Calculated properties

When an O atom (bonded to 1 In and 2 Ga at 1.86 to 2.21 Å) in In-Ga-Zn oxide (amorphous, 2:3:1 metal atomic ratio) (pristine, quenched model 1) is calculated with HSE06 on r2SCAN geometries (remark: such values missed their lab check; a learned potential made the glass), the ¹⁷O quadrupolar coupling constant C_Q is 5.31 MHz.
When the reaction MoCl5 → MoCl4* + Cl* at a full inhibitor layer of butylamine (bound by BuNH2 → C4H10N* + ½ H2; 6.1 per nm²) on bare W(110) (1.48 nm² cell, gas at 10 Pa) is calculated with transition-state theory on rev-vdW-DF2//r2SCAN+rVV10 (remark: not checked against measurements; each molecule is taken to wait as the bound ion; from a constrained structure, not a true saddle; the adsorbed precursor is ionized, so this holds only at about one per cell; the final products' energy is unknown; the top may be a constrained point on the way into the layer; with estimated vibrations), the log10 of net reaction events per site per second at 250 °C, disregarding competing reactions is -19.8, the log10 of net reaction events per site per second at 400 °C, disregarding competing reactions is -15.6 and the log10 of net reaction events per site per second at 550 °C, disregarding competing reactions is -12.9.
When dissociative electron capture by gaseous InH2(AsH3) to give InH(AsH3) + H⁻ is calculated with CCSD(T)//ωB97X-D3(BJ) (remark: not checked against measurements), the thermodynamic threshold energy at 0 K is 0.76 eV.
When the solution-phase equilibrium C5H7O2⁻ + [Al(C5H7O2)(H2O)4]²⁺ ⇌ [Al(C5H7O2)2(H2O)2]⁺ + 2 H2O (solvent: water) (ligand, in any protonation state: acetylacetonate) is calculated with PBE0-D3(BJ)/SMD//B3LYP-D4 with 12 explicit outer waters (remark: the same calculation in ωB97M-V/SMD missed its lab check; the method's mean absolute error on like measurements is 2.2 log units; a structure keeps a stray imaginary mode), the log10 of the stability constant at 25 °C is 8.8.
We ran r2SCAN on a Ga atom (bonded to 4 O; 2.56 Å from the defect) at interstitial H (charge +1; as a hydroxyl; nearest metals Ga at 2.3 Å, Zn at 2.4 Å, Zn at 2.5 Å, Ga at 2.6 Å and Zn at 3.2 Å) in InGaZnO4 quenched into the amorphous state at 3 K ps⁻¹ (remark: such values missed their lab check; a learned potential made the glass) and found that its ⁷¹Ga NMR quadrupolar coupling parameter C_Q is 30.9 MHz and its quadrupolar asymmetry is 0.83.
We ran ωB97M-V/SMD//B3LYP-D4 with no outer waters on Ru(C6H6O7)(H2O)4⁺ (aq) (octahedral, doublet, ligand bound by 1 alcohol O and 1 carboxyl O, protonated at carboxyl O ×2; ligand, in any protonation state: citrate) and found that its Wiberg bond order from Ru to the ligand's alcohol O is 0.75, its Ru–O(carboxy) WBI is 0.42, its Ru–Ow Wiberg bond index (min) is 0.27 and its greatest Ru–Ow Wiberg index among the water ligands is 0.38.
We ran HSE06 on Ca/Ti co-substituted wurtzite AlN with cation-site fractions of 25% Ca and 25% Ti (fully relaxed Al24Ca12Ti12N48 supercell, one special quasi-random structure) (remark: the same calculation in r2SCAN+rVV10 missed its lab check) and found that its thickness coupling coefficient kt² is 11.5 %.
When tetrakis(ethylmethylamido)hafnium adsorbed on a full inhibitor layer of bis(dimethylamino)dimethylsilane (bound by SiMe2(NMe2)2 + H* → SiC4H12N* + C2H7N; 2.1 per nm²) on a-SiO2 with a surface OH coverage of 4.1 per nm² (1.45 nm² supercell, gas pressure 10 Pa) is calculated with transition-state theory on ωB97M-V//r2SCAN+rVV10 (remark: not checked against measurements; one patch of a glass that a learned potential made; the slab has a lower form; with estimated vibrations), the log₁₀ of the equilibrium fractional surface coverage of the undissociated molecule at 250 °C, reactions excluded is -8.9.
When IrF* → Ir* + F* on the Al,Ir-terminated (110) face of IrAl is calculated with rev-vdW-DF2, the stretched Ir-F bond length in the TS geometry (bond breaking) is 2.53 Å, the magnitude of the TS imaginary frequency with the slab atoms held fixed is 96 cm-1, the total net Bader charge of the adsorbed species in the TS geometry is -1.58 e and the change in forward activation energy on including zero-point energy is -0.02 eV.
We ran CCSD(T)//ωB97X-D3(BJ) on the gas-phase dissociative electron attachment e⁻ + AlH2(SiMe3) → AlH2 + SiMe3⁻ (remark: not checked against measurements) and found that its thermodynamic threshold energy at 0 K is 2.04 eV.
We ran rev-vdW-DF2 on the SiH/Cu(111) adsorption system (remark: this method missed its lab check) and found that its ΔEf [SiH4(g)/H2(g) reference] is -0.07 eV.
When an ordered monolayer of the phosphonic acid C12H27O3P (R-PO(OH)2 → RPO3* + H2, R = dodecyl) on bare Ta(110) is calculated with r2SCAN+rVV10 on rev-vdW-DF2 geometries (remark: this kind of calculation missed its lab check), the molecular areal density of lowest energy per molecule (candidates 3.72, 4.35 and 5.21) is 3.72 molecules/nm².
We ran r2SCAN with HSE06 band edges on a substitutional Si dopant in diamond (carbon) (atoms exchanged with reservoirs of the pure elements) (remark: not checked against measurements) and found that its formation energy for EF in the middle of the band gap is 4.22 eV and its lowest-formation-energy charge state at midgap is 0.00 e.
We ran r2SCAN on an In atom (bonded to 6 O; 2.75 Å from the defect) at interstitial H (charge +1; as a hydroxyl; nearest metals Ga at 2.4 Å, Ga at 2.6 Å, In at 2.7 Å, Ga at 2.9 Å and Ga at 3.6 Å) in amorphous InGaO_x (In/Ga = 1/5) (remark: not checked against measurements; a learned potential made the glass; without the cell's charged background, about 0.2 eV higher per unit of positive charge; with the core hole its sign may differ) and found that its initial-state In 1s core-level binding energy shift relative to the In average in the defect-free film is 0.03 eV and its defect-induced initial-state shift in the In 1s binding energy of the same atom is 0.16 eV.
We ran rev-vdW-DF2 on I2 adsorbed on Al-terminated Al3Ta(110) (remark: this method missed its lab check; some starts fell apart, so it may be short-lived) and found that its adsorption energy (negative values indicate binding) is -1.47 eV and its ΔEf [HI(g)/H2(g) reference] is -1.45 eV.
We ran ωB97M-V/SMD//B3LYP-D4 with 12 explicit outer waters and a learned potential's vibrations on the aqueous conversion of [Pb(H3SiO4)(H2O)3]⁺ (seesaw, singlet, ligand bound by 1 O, protonated at O ×3) to [Pb(H3SiO4)(H2O)4]⁺ (square pyramidal, singlet, ligand bound by 1 O, protonated at O ×3) (balanced by liquid water; ligand, in any protonation state: silicate) (remark: not checked against measurements; unsure by about 10 kJ/mol) and found that its ΔG⦵ at 25 °C is 4.0 kJ mol⁻¹.